chalcopyrite CuBSe2, Ga on the B site (GaB), 1 in every 8 substituted by HSE -> substitution energy -1.16 eV
HfW2O8 (space group P-3m1), Ta substituting for W, 1 in 6 by r²SCAN (remark: doubtful) -> substitution energy 0.82 eV
Hf3Zr4TiN8 (space group R-3m), B substituting for N (next to 3 Hf and 3 Zr), 1 in 16 by OFR2 (remark: doubtful: it includes the strain energy of another functional's geometry) -> substitution energy 2.67 eV
mitrofanovite Pt3Te4 (space group R-3m), Ag substituting for Pt (next to 3 Pt and 3 Te), 1 in 12 by r²SCAN -> substitution energy 1.23 eV